Simulation summary

According to PBEsol, BaPb2PdO4 in #139 (remark: doubtful: the cell and its end members may not have kept one structure) has an enthalpy of mixing ΔH_mix from the I4/mmm end members Ba3PdO4 and Pb3PdO4 of 52.93 meV/atom.